Task: estimate the r²SCAN ΔSCF on r²SCAN+rVV10 geometries result for a C atom (in C7H9Mn; bonded to 3 H and C) of the adsorbed product of the step Si-H* + Mn(EtCp)2 → Si-Mn(EtCp)* + EtCpH on H-terminated Si(100)-(2×1) (one H per dimer atom) (adsorbate coverage of 0.85 per nm²) (remark: its lab check passed, but had no case like this; the product may have lower forms).
Answer: binding energy Eb of the carbon 1s level with respect to the vacuum level of the surface without adsorbates (calibrated to one measured line) 289.90 eV

Q: What does r²SCAN give for Zn_i at the 30° Sb-core Shockley partial in gallium antimonide (space group F-43m, #216) (Burgers vector 1/6⟨112⟩, line along ⟨110⟩, glide plane (111), core structure: glide set, with its core atoms paired along the line, one defect per 17.3 Å of line) (remark: this method missed its lab check in Si)?
A: The Eb to the dislocation (q = 0, Eb > 0 attractive) is 1.11 eV.

Task: estimate the ωB97M-V//ωB97X-D3(BJ) result for the gas-phase dissociation GeH3(NMe2)⁺ → GeH3 + NMe2⁺ (rearranged) (remark: not checked against measurements).
Answer: dissociation energy (T = 0 K) 1.02 eV

Q: What does transition-state theory with Eckart tunneling on PBE0-D3(BJ)//ωB97X-D3(BJ) give for the gas-phase protolysis Ta((CH3)3CN)(N(CH3)2)3 + CH3CH(CH3)OH → Ta(CH3CH(CH3)O)((CH3)3CN)(N(CH3)2)2 + HN(CH3)2 (remark: the same calculation in ωB97M-V missed its lab check on rates; overstated, as the saddle lies below the reactants)?
A: The log₁₀[k∞(100 °C)/(cm³ molec⁻¹ s⁻¹)] is -12.3, the log₁₀[k∞(200 °C)/(cm³ molec⁻¹ s⁻¹)] is -13.2, the log₁₀[k∞(300 °C)/(cm³ molec⁻¹ s⁻¹)] is -13.7 and the log₁₀[k∞(400 °C)/(cm³ molec⁻¹ s⁻¹)] is -14.0.

Q: What does r²SCAN give for cadmium sulfide (space group P63mc, #186) (wurtzite phase, under uniaxial tensile stress in the [2-1-10] direction)?
A: The Cd-S bond length (most elongated bond of this type) under a tensile strain of 12.5% is 2.613 angstrom, the Cd-S bond length (most elongated bond of this type) under a tensile strain of 15% is 2.633 angstrom, the Cd-S bond length (most elongated bond of this type) under a tensile strain of 15.6% is 2.636 angstrom, the Cd-S bond length (most elongated bond of this type) under a tensile strain of 16.2% is 2.641 angstrom, the Cd-S bond length (most elongated bond of this type) under a tensile strain of 17.5% is 2.650 angstrom and the Cd-S bond length (most elongated bond of this type) under a tensile strain of 19.1% is 2.661 angstrom.

Q: What does rev-vdW-DF2 on r²SCAN+rVV10 geometries give for a single phosphorus atom on a suspended single-layer 1H-WS2 membrane with one sulfur atom missing from its upper side (landing site on approach from below)?
A: The total spin magnetic moment is 1 μB.

Q: What does HSE06 ΔSCF on r²SCAN+rVV10 geometries give for an O atom (in C12H28HfO4; bonded to C and Hf; O-C 1.41 Å, O-Hf 1.94 Å) of reacted Hf(OiPr)4 (split into C9H21HfO3 (on O) and C3H7O (on Si)) on amorphous SiO2 with a surface OH density of 4.1 nm⁻² (adsorbate coverage of 0.34 per nm²) (remark: not checked against measurements; one small patch, and a learned potential made the glass; the surface is metastable, as it has a lower form; other products may be lower)?
A: The core-level O 1s binding-energy shift (relative to O bonded to C and Hf in gaseous Hf(OiPr)4) is -0.70 eV.

Task: estimate the r²SCAN + T-matrix and Boltzmann transport result for Mg at an interstitial site (Mg(i)) in monoclinic hafnium oxide (q = +2, defect density 1×10²⁰ cm⁻³, without phonon-carrier scattering, orientational average) (remark: this method missed its lab check on dopants that give free carriers; the defect's scattering is probably a little low; the host's anharmonic force constants fit less well than usual).
Answer: kL (T = 300 K, boundary scattering length 20 nm) 4.59 W/(m·K), kL (T = 300 K, boundary scattering length 100 nm) 6.85 W/(m·K) and kL (T = 300 K, boundary scattering length 1000 nm) 9.46 W/(m·K)